Relaxed structures from a DFT study of Be on Si's site at the C core of the Lomer edge dislocation in SiC (F-43m)

They can include metastable forms and reference structures, such as a clean host or a free molecule. Learned potentials proposed many of the starting structures, and made any amorphous part.

The defect in the dipole's cell (BeC280Si279, charge +1, net moment 1 μB), relaxed in r2SCAN:
560
Lattice="15.3561 -15.482 -1.5404 15.3562 15.482 1.5401 0 0 12.3218" pbc="T T T"
Si 15.274 -13.823 0
C 13.862 -12.653 0
C 16.941 -12.728 0
Si 15.741 -9.398 0
Si 18.822 -9.447 0
Si 12.738 -9.31 0
Si 9.734 -9.186 0
C 20.428 -8.359 0
C 14.276 -8.258 0
C 17.309 -8.307 0
C 8.19 -8.182 0
C 11.274 -8.194 0
Si 6.649 -5.153 0
Si 9.727 -5.153 0
Si 12.736 -5.065 0
Si 15.731 -4.987 0
Si 18.817 -4.956 -0.001
Si 21.964 -4.892 -0.001
Si 25.123 -4.893 -0.001
C 8.187 -4.171 0
C 5.177 -4.053 0
C 11.198 -4.052 0
C 14.167 -3.902 0
C 17.217 -3.861 0
C 20.338 -3.8 -0.001
C 26.748 -3.802 -0.001
C 23.543 -3.705 -0.001
Si 7.035 -1.034 0
Si 9.337 -1.034 0
Si 4.17 -0.674 0
Si 12.201 -0.674 0
Si 1.114 -0.581 0.001
Si 15.255 -0.582 0
Si 18.358 -0.52 0.001
Si 28.717 -0.515 0.002
Si 21.533 -0.394 0.002
Si 25.531 -0.382 0.014
C 15.046 -14.908 1.54
Si 14.057 -11.563 1.54
Si 17.111 -11.634 1.54
C 18.751 -10.565 1.54
C 15.653 -10.491 1.539
C 12.674 -10.361 1.543
Si 8.189 -7.17 1.542
Si 11.275 -7.175 1.542
Si 14.287 -7.191 1.541
Si 17.322 -7.196 1.54
Si 20.432 -7.212 1.54
Si 23.544 -7.218 1.54
C 6.641 -6.169 1.541
C 9.736 -6.168 1.541
C 12.78 -6.11 1.541
C 15.788 -6.08 1.54
C 18.865 -6.08 1.54
C 21.987 -6.044 1.54
Si 8.187 -3.168 1.54
Si 5.248 -3.01 1.54
Si 11.125 -3.01 1.54
Si 14.042 -2.818 1.54
Si 17.096 -2.761 1.54
Si 20.249 -2.683 1.54
Si 26.834 -2.683 1.54
Si 23.544 -2.559 1.54
C 6.77 -2.044 1.54
C 9.603 -2.043 1.54
C 3.924 -1.756 1.54
C 12.448 -1.754 1.54
C 15.469 -1.668 1.54
C 18.563 -1.615 1.54
C 28.518 -1.615 1.54
C 21.768 -1.498 1.54
C 25.311 -1.504 1.54
Si 6.224 1.435 1.54
Si 10.147 1.436 1.54
Si 3.028 1.597 1.54
Si 13.34 1.597 1.54
Si 16.441 1.659 1.54
Si 19.483 1.747 1.54
Si 27.55 1.756 1.54
Si 22.361 2.087 1.541
Be 24.886 2.11 1.529
C 8.187 2.408 1.54
C 4.766 2.654 1.54
C 11.605 2.654 1.54
C 14.783 2.754 1.54
C 17.855 2.823 1.54
C 20.779 3.033 1.541
C 26.318 3.095 1.54
C 23.623 3.347 1.54
Si 6.62 5.938 1.54
Si 9.755 5.938 1.54
Si 12.91 6.034 1.54
Si 15.992 6.081 1.54
Si 19.002 6.165 1.54
Si 22.011 6.287 1.54
C 8.188 7.103 1.54
C 11.303 7.122 1.54
C 14.425 7.172 1.54
C 17.462 7.216 1.54
C 20.466 7.278 1.54
Si 18.996 10.415 1.54
Si 12.914 10.525 1.54
Si 16 10.493 1.54
C 14.514 11.62 1.54
C 17.565 11.577 1.54
Si 15.304 -13.821 3.08
C 13.904 -12.655 3.079
C 16.958 -12.727 3.08
Si 15.742 -9.397 3.08
Si 18.822 -9.447 3.08
Si 12.738 -9.309 3.082
Si 9.734 -9.185 3.087
C 20.429 -8.359 3.08
C 14.276 -8.259 3.082
C 17.309 -8.307 3.08
C 8.189 -8.183 3.084
C 11.274 -8.194 3.085
Si 6.648 -5.153 3.081
Si 9.727 -5.152 3.081
Si 12.736 -5.064 3.081
Si 15.731 -4.987 3.081
Si 18.817 -4.956 3.081
Si 21.964 -4.893 3.081
Si 25.123 -4.893 3.081
C 8.187 -4.17 3.081
C 5.176 -4.053 3.081
C 11.198 -4.052 3.081
C 14.167 -3.901 3.081
C 17.217 -3.861 3.081
C 20.338 -3.8 3.081
C 26.748 -3.802 3.081
C 23.543 -3.705 3.081
Si 7.035 -1.034 3.08
Si 9.337 -1.033 3.08
Si 4.17 -0.674 3.08
Si 12.201 -0.673 3.08
Si 1.114 -0.581 3.08
Si 15.255 -0.581 3.08
Si 18.358 -0.52 3.08
Si 28.716 -0.515 3.078
Si 21.532 -0.394 3.078
Si 25.532 -0.383 3.066
C 5.889 0.378 3.08
C 10.483 0.379 3.08
C 2.786 0.515 3.08
C 13.585 0.516 3.08
C 16.677 0.575 3.081
C 19.779 0.664 3.081
C 27.29 0.664 3.08
C 22.777 1.002 3.094
C 24.282 0.985 3.113
Si 8.187 3.573 3.08
Si 4.9 3.758 3.08
Si 11.474 3.758 3.08
Si 14.619 3.847 3.08
Si 17.673 3.914 3.08
Si 20.629 4.104 3.077
Si 26.474 4.116 3.067
Si 23.572 4.306 3.078
C 6.593 4.778 3.08
C 9.782 4.778 3.08
C 12.98 4.917 3.08
C 16.081 4.987 3.08
C 19.071 5.103 3.077
C 22.028 5.274 3.078
C 25.083 5.3 3.088
Si 11.299 8.269 3.08
Si 14.411 8.284 3.08
Si 17.448 8.287 3.08
Si 20.462 8.302 3.08
C 9.744 9.437 3.08
C 12.867 9.4 3.08
C 15.946 9.398 3.08
C 18.955 9.366 3.08
Si 14.631 12.722 3.08
Si 17.687 12.663 3.08
C 16.259 13.812 3.08
C 15.057 -14.907 4.62
Si 14.069 -11.565 4.62
Si 17.117 -11.634 4.62
C 18.754 -10.564 4.62
C 15.658 -10.491 4.62
C 12.675 -10.371 4.62
Si 8.188 -7.17 4.623
Si 11.275 -7.174 4.623
Si 14.287 -7.191 4.622
Si 17.322 -7.196 4.621
Si 20.432 -7.212 4.621
Si 23.544 -7.218 4.621
C 6.64 -6.169 4.622
C 9.735 -6.167 4.622
C 12.78 -6.11 4.622
C 15.788 -6.08 4.621
C 18.865 -6.08 4.621
C 21.987 -6.044 4.621
Si 8.187 -3.167 4.62
Si 5.248 -3.01 4.62
Si 11.125 -3.009 4.62
Si 14.042 -2.817 4.62
Si 17.096 -2.76 4.62
Si 20.251 -2.68 4.621
Si 26.835 -2.68 4.619
Si 23.546 -2.554 4.621
C 6.769 -2.043 4.62
C 9.603 -2.043 4.62
C 3.925 -1.755 4.62
C 12.448 -1.754 4.62
C 15.469 -1.668 4.62
C 18.563 -1.613 4.62
C 28.52 -1.613 4.619
C 21.771 -1.492 4.622
C 25.313 -1.496 4.62
Si 6.228 1.436 4.62
Si 10.144 1.436 4.621
Si 3.039 1.597 4.621
Si 13.333 1.598 4.621
Si 16.423 1.66 4.621
Si 19.442 1.752 4.621
Si 27.64 1.755 4.617
Si 22.255 2.111 4.619
Si 24.838 2.115 4.577
C 8.187 2.407 4.62
C 4.772 2.654 4.621
C 11.601 2.654 4.621
C 14.772 2.755 4.621
C 17.826 2.825 4.621
C 20.704 3.048 4.618
C 26.386 3.056 4.612
C 23.545 3.333 4.616
Si 6.62 5.939 4.62
Si 9.755 5.938 4.62
Si 12.909 6.034 4.62
Si 15.991 6.082 4.62
Si 19 6.164 4.619
Si 22.01 6.285 4.622
C 8.187 7.103 4.621
C 11.303 7.122 4.621
C 14.424 7.172 4.62
C 17.461 7.215 4.619
C 20.466 7.277 4.619
Si 18.996 10.415 4.62
Si 12.914 10.525 4.621
Si 16 10.492 4.62
C 14.514 11.62 4.62
C 17.564 11.577 4.62
Si 15.309 -13.821 6.161
C 13.908 -12.654 6.161
C 16.961 -12.726 6.161
Si 15.743 -9.398 6.161
Si 18.823 -9.447 6.161
Si 12.737 -9.314 6.161
Si 9.731 -9.196 6.161
C 20.429 -8.359 6.161
C 14.275 -8.262 6.161
C 17.31 -8.307 6.161
C 8.188 -8.188 6.161
C 11.271 -8.2 6.161
Si 6.648 -5.152 6.161
Si 9.726 -5.15 6.161
Si 12.737 -5.062 6.161
Si 15.732 -4.987 6.161
Si 18.818 -4.955 6.161
Si 21.965 -4.891 6.161
Si 25.123 -4.891 6.161
C 8.187 -4.17 6.161
C 5.176 -4.053 6.161
C 11.198 -4.051 6.161
C 14.167 -3.9 6.161
C 17.217 -3.86 6.161
C 20.34 -3.797 6.162
C 26.748 -3.798 6.162
C 23.543 -3.702 6.162
Si 7.036 -1.034 6.161
Si 9.337 -1.034 6.161
Si 4.173 -0.675 6.161
Si 12.2 -0.674 6.161
Si 1.12 -0.583 6.161
Si 15.253 -0.582 6.161
Si 18.357 -0.519 6.161
Si 28.727 -0.518 6.16
Si 21.544 -0.379 6.158
Si 25.541 -0.379 6.154
C 5.892 0.379 6.161
C 10.481 0.379 6.161
C 2.791 0.515 6.161
C 13.582 0.516 6.161
C 16.672 0.575 6.161
C 19.771 0.669 6.161
C 27.314 0.671 6.159
C 22.753 1.045 6.156
C 24.331 1.044 6.15
Si 8.187 3.573 6.161
Si 4.902 3.759 6.161
Si 11.471 3.758 6.161
Si 14.613 3.848 6.161
Si 17.662 3.916 6.161
Si 20.611 4.108 6.161
Si 26.479 4.109 6.157
Si 23.548 4.301 6.16
C 6.594 4.778 6.161
C 9.781 4.778 6.161
C 12.977 4.917 6.161
C 16.074 4.989 6.161
C 19.058 5.108 6.16
C 22.017 5.272 6.161
C 25.075 5.277 6.161
Si 11.299 8.27 6.161
Si 14.41 8.284 6.161
Si 17.447 8.286 6.16
Si 20.461 8.301 6.161
C 9.744 9.438 6.161
C 12.866 9.401 6.161
C 15.945 9.398 6.16
C 18.954 9.366 6.16
Si 14.632 12.722 6.16
Si 17.687 12.663 6.16
C 16.26 13.813 6.16
C 15.057 -14.907 7.701
Si 14.069 -11.565 7.702
Si 17.117 -11.634 7.701
C 18.754 -10.564 7.701
C 15.658 -10.491 7.701
C 12.675 -10.371 7.702
Si 8.188 -7.17 7.699
Si 11.275 -7.174 7.698
Si 14.287 -7.191 7.7
Si 17.322 -7.196 7.701
Si 20.432 -7.212 7.701
Si 23.544 -7.217 7.701
C 6.64 -6.169 7.7
C 9.735 -6.167 7.7
C 12.78 -6.11 7.7
C 15.788 -6.08 7.701
C 18.866 -6.08 7.701
C 21.987 -6.044 7.701
Si 8.187 -3.167 7.701
Si 5.249 -3.011 7.701
Si 11.125 -3.009 7.701
Si 14.042 -2.817 7.701
Si 17.096 -2.76 7.701
Si 20.253 -2.675 7.701
Si 26.834 -2.675 7.701
Si 23.545 -2.55 7.701
C 6.77 -2.043 7.701
C 9.603 -2.043 7.701
C 3.926 -1.756 7.701
C 12.448 -1.754 7.701
C 15.469 -1.668 7.701
C 18.563 -1.613 7.701
C 28.523 -1.613 7.701
C 21.773 -1.484 7.701
C 25.313 -1.484 7.701
Si 6.23 1.436 7.701
Si 10.143 1.436 7.701
Si 3.042 1.597 7.701
Si 13.331 1.598 7.701
Si 16.421 1.66 7.701
Si 19.44 1.754 7.701
Si 27.647 1.755 7.701
Si 22.255 2.103 7.701
Si 24.838 2.107 7.701
C 8.187 2.407 7.701
C 4.773 2.654 7.701
C 11.6 2.654 7.701
C 14.77 2.755 7.701
C 17.823 2.827 7.701
C 20.703 3.048 7.701
C 26.387 3.052 7.701
C 23.545 3.328 7.701
Si 6.62 5.939 7.701
Si 9.754 5.939 7.701
Si 12.907 6.035 7.701
Si 15.988 6.083 7.701
Si 18.996 6.166 7.701
Si 22.005 6.284 7.701
C 8.187 7.104 7.701
C 11.302 7.123 7.701
C 14.422 7.173 7.701
C 17.458 7.217 7.701
C 20.463 7.277 7.701
Si 18.996 10.414 7.701
Si 12.913 10.526 7.702
Si 16 10.492 7.701
C 14.514 11.62 7.701
C 17.565 11.577 7.701
Si 15.304 -13.821 9.242
C 13.904 -12.655 9.242
C 16.958 -12.727 9.241
Si 15.742 -9.397 9.242
Si 18.822 -9.447 9.242
Si 12.738 -9.309 9.24
Si 9.733 -9.185 9.235
C 20.429 -8.359 9.241
C 14.276 -8.259 9.24
C 17.309 -8.307 9.241
C 8.189 -8.183 9.238
C 11.274 -8.193 9.237
Si 6.648 -5.153 9.241
Si 9.727 -5.152 9.241
Si 12.736 -5.064 9.241
Si 15.731 -4.987 9.241
Si 18.818 -4.955 9.241
Si 21.965 -4.891 9.241
Si 25.123 -4.891 9.241
C 8.187 -4.17 9.241
C 5.176 -4.053 9.241
C 11.198 -4.052 9.241
C 14.167 -3.901 9.241
C 17.217 -3.86 9.241
C 20.34 -3.797 9.24
C 26.748 -3.798 9.24
C 23.543 -3.702 9.24
Si 7.036 -1.034 9.242
Si 9.337 -1.034 9.242
Si 4.173 -0.675 9.242
Si 12.2 -0.674 9.241
Si 1.12 -0.583 9.242
Si 15.253 -0.582 9.241
Si 18.357 -0.519 9.241
Si 28.727 -0.518 9.242
Si 21.544 -0.379 9.245
Si 25.541 -0.379 9.248
C 5.892 0.378 9.241
C 10.481 0.379 9.242
C 2.791 0.515 9.242
C 13.582 0.516 9.241
C 16.672 0.575 9.241
C 19.771 0.669 9.242
C 27.314 0.671 9.243
C 22.753 1.045 9.247
Si 8.187 3.573 9.242
Si 4.902 3.759 9.242
Si 11.471 3.758 9.242
Si 14.613 3.848 9.241
Si 17.662 3.916 9.242
Si 20.611 4.108 9.242
Si 26.479 4.109 9.245
Si 23.548 4.301 9.242
C 6.594 4.778 9.242
C 9.781 4.778 9.242
C 12.977 4.917 9.241
C 16.074 4.989 9.242
C 19.058 5.108 9.242
C 22.017 5.272 9.242
C 25.075 5.277 9.241
Si 11.299 8.27 9.242
Si 14.41 8.285 9.242
Si 17.447 8.287 9.242
Si 20.461 8.302 9.241
C 9.744 9.438 9.242
C 12.866 9.401 9.242
C 15.945 9.398 9.242
C 18.954 9.366 9.242
Si 14.634 12.722 9.241
Si 17.688 12.662 9.241
C 16.262 13.812 9.241
C 24.332 1.044 9.252
C 15.047 -14.908 10.782
Si 14.057 -11.563 10.782
Si 17.111 -11.635 10.782
C 18.751 -10.565 10.782
C 15.653 -10.492 10.782
C 12.674 -10.361 10.778
Si 8.189 -7.17 10.78
Si 11.275 -7.175 10.78
Si 14.287 -7.191 10.781
Si 17.322 -7.196 10.781
Si 20.432 -7.212 10.781
Si 23.544 -7.218 10.781
C 6.641 -6.169 10.781
C 9.736 -6.168 10.781
C 12.78 -6.11 10.781
C 15.788 -6.08 10.781
C 18.865 -6.08 10.781
C 21.987 -6.044 10.781
Si 8.187 -3.168 10.782
Si 5.249 -3.011 10.782
Si 11.125 -3.01 10.782
Si 14.042 -2.818 10.782
Si 17.096 -2.76 10.782
Si 20.251 -2.679 10.781
Si 26.835 -2.679 10.782
Si 23.546 -2.554 10.781
C 6.77 -2.044 10.782
C 9.603 -2.043 10.782
C 3.925 -1.755 10.782
C 12.448 -1.754 10.782
C 15.469 -1.668 10.782
C 18.563 -1.614 10.782
C 28.521 -1.613 10.783
C 21.771 -1.492 10.78
C 25.313 -1.496 10.781
Si 6.228 1.436 10.782
Si 10.144 1.436 10.782
Si 3.039 1.597 10.782
Si 13.333 1.598 10.782
Si 16.423 1.66 10.781
Si 19.442 1.752 10.782
Si 27.64 1.755 10.785
Si 22.256 2.111 10.784
Si 24.838 2.115 10.825
C 8.187 2.407 10.782
C 4.772 2.654 10.782
C 11.601 2.654 10.782
C 14.772 2.755 10.782
C 17.826 2.825 10.782
C 20.705 3.047 10.785
C 26.386 3.056 10.79
C 23.546 3.332 10.787
Si 6.62 5.938 10.782
Si 9.755 5.938 10.782
Si 12.909 6.034 10.782
Si 15.991 6.082 10.782
Si 19.001 6.164 10.784
Si 22.01 6.285 10.78
C 8.188 7.103 10.782
C 11.303 7.122 10.782
C 14.424 7.172 10.782
C 17.461 7.215 10.783
C 20.466 7.277 10.783
Si 18.996 10.415 10.782
Si 12.913 10.526 10.781
Si 16 10.493 10.782
C 14.514 11.621 10.782
C 17.565 11.577 10.782
C 5.889 0.378 12.322
C 10.483 0.379 12.322
C 2.786 0.515 12.322
C 13.585 0.516 12.322
C 16.677 0.574 12.322
C 19.779 0.664 12.321
C 27.291 0.664 12.321
C 22.777 1.004 12.311
C 24.284 0.988 12.295
Si 8.187 3.573 12.322
Si 4.899 3.758 12.322
Si 11.474 3.758 12.322
Si 14.619 3.847 12.322
Si 17.673 3.914 12.322
Si 20.629 4.104 12.326
Si 26.474 4.117 12.335
Si 23.572 4.307 12.324
C 6.593 4.778 12.322
C 9.782 4.778 12.322
C 12.98 4.917 12.322
C 16.081 4.987 12.323
C 19.071 5.103 12.325
C 22.028 5.274 12.324
C 25.083 5.3 12.314
Si 11.299 8.27 12.322
Si 14.411 8.284 12.322
Si 17.448 8.287 12.322
Si 20.462 8.302 12.322
C 9.744 9.438 12.321
C 12.867 9.401 12.321
C 15.945 9.398 12.322
C 18.955 9.366 12.322
Si 14.632 12.723 12.323
Si 17.687 12.663 12.322
C 16.26 13.813 12.323
